Task: estimate the DFT-r2SCAN result for K₂AgAuTe₂ (space group P6̄m2).
Answer: average DOS within approximately ±0.2 eV of the Fermi level 0.028 states/eV per atom

Q: What does PBEsol+SOC give for Gd₃ScO (space group Pm3̄m) (ε_biax = +1.2% in the (001) plane) (remark: not the ground state)?
A: The average DOS within approximately ±0.2 eV of the Fermi level is 1.091 states/eV per atom, the largest on-site spin moment is 6.821 μ_B and the largest orbital moment magnitude on any atom is 0.054 μ_B.

Task: estimate the DFT-PBEsol result for Ru₇Ir (space group Cmm2).
Answer: average DOS within approximately ±0.2 eV of the Fermi level 0.762 states/eV per atom, arithmetic mean of the Voigt and Reuss shear moduli 217.1 GPa, polycrystalline Young's modulus (Hill) 540.9 GPa, Poisson's ratio (Voigt–Reuss–Hill average) 0.246, longitudinal acoustic velocity (polycrystalline average) 6.799 km/s and transverse wave speed cT in a polycrystalline solid 3.947 km/s

Q: What does r²SCAN+rVV10 give for TiVCo₂P₂ (space group P4̄m2)?
A: The average DOS within approximately ±0.2 eV of the Fermi level is 0.484 states/eV per atom, the spin polarisation of the electronic states near the Fermi level is 87.37 % and the largest on-site spin moment is 1.081 μ_B.

Q: What does r²SCAN+rVV10 give for V₃Mn (space group Cmmm)?
A: The average DOS within approximately ±0.2 eV of the Fermi level is 0.909 states/eV per atom and the mean Fermi speed is 3.903 10⁵ m/s.

Q: What does vdW-DF2 give for CaPtGa (space group P6₃/mmc)?
A: The average DOS within approximately ±0.2 eV of the Fermi level is 0.662 states/eV per atom.

Q: What does DFT-PBEsol give for Ca₂O₂Cl₃ (space group C2/m) (-1% uniaxial strain parallel to [100])?
A: The average DOS within approximately ±0.2 eV of the Fermi level is 0.615 states/eV per atom, the strain energy is 0.164 meV per atom and the tension-positive uniaxial stress is -0.195 GPa.

Task: estimate the DFT-r2SCAN result for Pt₃Au₂ (space group P3̄m1) (ε_biax = +2% in the (112̄0) plane).
Answer: average DOS within approximately ±0.2 eV of the Fermi level 0.855 states/eV per atom, strain energy 11.05 meV per atom and average in-plane stress (σxx + σyy)/2 (tensile > 0) 5.681 GPa

Q: What does optB88-vdW give for FeCo₂Al₄ (space group I4/mmm)?
A: The average DOS within approximately ±0.2 eV of the Fermi level is 0.436 states/eV per atom, the spin polarisation of the electronic states near the Fermi level is 9.98 % and the largest on-site spin moment is 0.138 μ_B.

Task: estimate the HSE03 result for Zr₃FeRh₂ (space group P4/mmm).
Answer: average DOS within approximately ±0.2 eV of the Fermi level 0.589 states/eV per atom, spin polarisation of the electronic states near the Fermi level 10.98 % and largest on-site spin moment 2.885 μ_B

Q: What does DFT-r2SCAN give for La2Ag3NiAl2 (space group P3m1)?
A: The average DOS within approximately ±0.2 eV of the Fermi level is 0.700 states/eV per atom.

Q: What does vdW-DF give for TiNb2Pt (space group P42/mmc)?
A: The average DOS within approximately ±0.2 eV of the Fermi level is 0.779 states/eV per atom.

Task: estimate the PBEsol+D3(BJ) result for infinite-layer CaCuO₂ (+2% strain along [100], no Poisson relaxation).
Answer: average DOS within approximately ±0.2 eV of the Fermi level 0.182 states/eV per atom and mean Fermi speed 6.538 10⁵ m/s

Task: estimate the DFT-HSE06 result for Nb₄B₂SnS (space group P6̄m2).
Answer: average DOS within approximately ±0.2 eV of the Fermi level 0.316 states/eV per atom, arithmetic mean of the Voigt and Reuss shear moduli 110.0 GPa, polycrystalline Young's modulus (Hill) 274.2 GPa, single-crystal elastic constant C11 298.1 GPa, single-crystal elastic constant C12 106.6 GPa and single-crystal elastic constant C13 128.2 GPa

Q: What does DFT-PBEsol give for Hf2CAs (space group R3m)?
A: The average DOS within approximately ±0.2 eV of the Fermi level is 0.601 states/eV per atom, the mean Fermi speed is 4.034 10⁵ m/s, the arithmetic mean of the Voigt and Reuss shear moduli is 74.98 GPa, the polycrystalline Young's modulus (Hill) is 197.3 GPa, the single-crystal elastic constant C11 is 228.7 GPa and the single-crystal elastic constant C12 is 143.0 GPa.

Q: What does LAK give for LaScAuSi2 (space group I-4m2)?
A: The average DOS within approximately ±0.2 eV of the Fermi level is 0.480 states/eV per atom.